First-principles data

Formula  Theory  Remark  Shortest molybdenum-molybdenum bond from adsorbate to surface [Å]  Shortest interfacial C–Mo bond, adsorbate C to surface Mo [Å]  Shortest interfacial H–Mo bond, adsorbate H to surface Mo [Å]  Shortest interfacial F–Mo bond, adsorbate F to surface Mo [Å]  Internal Mo-C bond length of the adsorbate [Å]  Longest C–H bond in the adsorbed species [Å]
Mo(CH3)F4 adsorbed on the Mo(110) surface  rev-vdW-DF2  some starts fell apart, so it may be short-lived  2.63  2.38  2.01  2.07  2.18  1.16